At the r2SCAN level, Cl solute at the Σ5(210)[001] STGB in fcc Rh (one solute atom per 0.81 nm²) (remark: only its sign was checked against measurements; the host has moments that may be an artifact) shows a Rice-Wang change in work of separation per solute atom, solute at its most stable site on either fracture surface (negative if embrittling) of -3.83 eV and a change in work of separation per area, solute in the most favourable surface site on either side of the fracture of -0.76 J/m2.
According to HISS, the N dopant at the O site of amorphous In-Ga-O with cation ratio In:Ga = 1:5 (at an O site originally bonded to Ga at 1.83 Å, Ga at 1.85 Å, In at 2.13 Å) (remark: a learned potential made the glass; not checked against measurements, and a related check on crystals missed; one site in one model) has an energy of reaction of ½N2 with the oxygen vacancy of charge 0 to give a filled site of charge -1 (Fermi level at the bottom of the conduction band, negative if energetically favourable) of -1.29 eV and an energy of reaction of ½N2 with the oxygen vacancy of charge +2 to give a filled site of charge -1 (Fermi level at the bottom of the conduction band, negative if energetically favourable) of -4.12 eV.
At the r2SCAN level, a Ga atom (with a share of the trapped electrons; neighbours O at 1.86, 1.97, 1.99 and 1.99 Å; nearest metal In at 2.78 Å; 1.85 Å from the defect) at an O vacancy (charge 0; the missing O was bonded to 2 In and 1 Ga; nearest metals In at 1.6 Å, Ga at 1.9 Å, In at 2.0 Å, Ga at 3.2 Å and Ga at 3.2 Å) in a-InGaZnO (In:Ga:Zn = 1:3:2) (remark: such values missed their lab check; a learned potential made the glass; the sign means little, as η is near 1) shows a C_Q(⁷¹Ga) of 5.4 MHz and a ηQ of 0.97.
According to optB88-vdW//rev-vdW-DF2, SiHI3(ads) → SiI3(ads) + H(ads) on Si-terminated tetragonal MoSi2(112) (remark: the same calculation in rev-vdW-DF2 missed its lab check; further bonds break past the saddle) has an apparent activation barrier, referenced to the gas-phase reactant of -0.60 eV.
At the r2SCAN level, an In atom (bonded to 6 O; 3.89 Å from the defect) at interstitial H (charge -1; as a hydroxyl; nearest metals Zn at 2.5 Å, In at 2.8 Å, In at 2.8 Å, Ga at 3.0 Å and Ga at 3.1 Å) in a-InGaZnO (In:Ga:Zn = 4:1:1) (remark: such values missed their lab check, which had only other elements; a learned potential made the glass; it may ionize in a larger cell; metals trap two of the electrons, and in HSE06 such forms are almost never as stable as charge +1) shows a ¹¹⁵In NMR quadrupolar coupling parameter C_Q of 164 MHz and a ηQ of 0.77.
At the ωB97M-V//r²SCAN+rVV10 level, the reaction SiCl2(g) + H* → SiHCl2* (insertion in a surface bond) at a surface Ge atom on H-covered Ge(110) (1.36 nm² cell) (remark: not checked against measurements) shows an activation barrier relative to the adsorbed state of 0.82 eV, an apparent barrier referenced to separated reactants of 0.40 eV and an energy barrier of the reverse step of 2.29 eV.
According to ωB97M-V//ωB97X-D3(BJ), the exchange reaction NiCl2(g) + AlH3(g) → NiHCl(g) + AlH2Cl(g) (remark: not checked against measurements) has a molar reaction enthalpy ΔrH at T = 298 K of -21.5 kJ/mol, a molar Gibbs energy change on reaction at 100 °C and a pressure of 1 bar of -33.0 kJ/mol, a molar Gibbs energy change on reaction at 200 °C and a pressure of 1 bar of -36.7 kJ/mol, a molar Gibbs energy change on reaction at 300 °C and a pressure of 1 bar of -40.4 kJ/mol and a molar Gibbs energy change on reaction at 400 °C and a pressure of 1 bar of -44.2 kJ/mol.
At the rev-vdW-DF2 level, a bilayer of MoSSe (Se-Mo-S from the bottom) on MoSe2 in AbA BcB stacking (sites lettered from the bottom, anions in capitals, strained to a common lattice) (remark: not checked against measurements; sensitive to the choice of valence shells) shows an interlayer distance between facing atomic planes of 3.187 Å.
At the scalar-relativistic r²SCAN level, an isolated pair of neutral V and Os atoms (lowest electronic state found, positive if the Os end is positive) shows an electric dipole moment μ(r = 0.7 Å) of -2.69 D, an electric dipole moment μ(r = 0.8 Å) of -2.40 D, an electric dipole moment μ(r = 0.9 Å) of -2.50 D, an electric dipole moment μ(r = 1 Å) of -2.74 D, an electric dipole moment μ(r = 1.1 Å) of -2.87 D and an electric dipole moment μ(r = 1.2 Å) of -2.79 D.
At the rev-vdW-DF2 level, an ordered monolayer of the phosphonic acid C6H7O3P (R-PO(OH)2 → RPO3H* + H*, R = phenyl, H* on a surface anion) on α-Al2O3 (surface orientation (0001), no adsorbates) (3.41 molecules per nm², 2 per cell) (remark: protons moved, so the layer isn't quite the equation's product; includes a rearrangement of the surface) shows a ⟨N_bonds⟩ (molecule–surface) of 2 per molecule and a mean bonding distance between oxygen in the molecule and aluminum in the surface of 1.80 Å.
At the HSE06 level, substitutional W at the Se site in a freestanding 2H-WSe2 monolayer under a compressive biaxial strain of 2% shows a stable defect charge q (EF = midgap) of 0.00 e, a maximum stable defect charge q_max of 1 e and a lowest stable charge state of -1 e.
At the DD-RSH-CAM level, an Er-on-In substitution in ordered In<sub>0.125</sub>Al<sub>0.875</sub>N [Cm] (ordered alloy) (remark: a charge may not be stable) shows a most positive thermodynamically stable charge state of 2 e.
According to RPBE//r²SCAN+rVV10, the etch step CF4(g) → CF3 (on 3 Mo) + F (on 3 Mo) (CF4 breaking its C-F bond) on uncovered Mo(110) surface (1.12 nm² cell) (remark: not checked against measurements) has an energy of adsorption before the reaction step (negative if bound) of 0.16 eV and a reaction energy ΔEr from the isolated reactants to the product of -1.01 eV.
According to r²SCAN+rVV10, an unsupported 6-cation-layer HfO2 (110) slab cleaved from the tetragonal P42/nmc phase (indexed on a 3.6 × 3.6 × 5.2 Å cell, with 1 H2O taken up on each face per 26 Å² cell) (remark: not checked against measurements; it may have no barrier to the lower form; sensitive to the arrangement of H; only metastable) has a mean bond distance from O to its 2 nearest-neighbor cations at the surface where the vacuum level is higher of 2.00 Å, a mean Bader charge qB of oxygen with 2 cation neighbours at the face where the vacuum level is higher of -1.25 e, a mean bond distance from O to its 3 nearest-neighbor cations at the surface where the vacuum level is higher of 2.16 Å, a mean Bader charge qB of oxygen with 3 cation neighbours at the face where the vacuum level is higher of -1.36 e, an average bond length of OH bonded to 2 cations on the surface with the higher vacuum level of 2.17 Å and a mean QTAIM charge of OH bonded to 2 cations at the surface with the higher vacuum energy level of -0.68 e.
According to rev-vdW-DF2, the O-transfer step from adsorbed CHCHO to the Ir(111) surface, CHCHO* → C2H2* + O* (remark: this method missed its lab check) has an activation energy from the adsorbed reactant of 1.37 eV.
According to DD-PBE0, O interstitial in amorphous In-Ga-Zn-O (In:Ga:Zn = 2:1:1) (at a site where it rests at charge 0 as a peroxide ion, with O bonded to In at 2.19 Å, In at 2.19 Å, and O bonded to Zn at 1.94 Å, Zn at 2.04 Å, Fermi level at the conduction band minimum, against ½O2) (remark: a learned potential made the glass; not checked against measurements, and a related check on crystals missed; a single hole may be bound too weakly; one site in one model) has an energy required to form the defect in charge state -1 of 0.12 eV.